1. MoTe2 in P63/mmc, wavelength: 1550: HSE06 real part of the complex refractive index at 1550 nm from HSE06 bands 4.07, Δn at 1550 nm (HSE06 bands) 0.514